formula; method; absolute wavenumber of the transition state's imaginary normal mode [cm-1]; interatomic distance between carbon and hydrogen in the transition state, for the bond that breaks [Å]; interatomic distance between nitrogen and carbon in the transition state, for the bond that breaks [Å]; transition-state N-H bond length (bond being formed) [Å]
gas-phase reaction SnH3(NEt2) → SnH3(NHEt) + C2H4; PBE0-D3(BJ); 1090; 1.694; 1.561; 1.150